| Crystal | Space group | Method | Average volume per atom [Å^3/atom] |
|---|---|---|---|
| Zn5Se2S2Te | Imm2 | PET-OMAD-S+D3(BJ) (machine-learned potential) | 21.3 |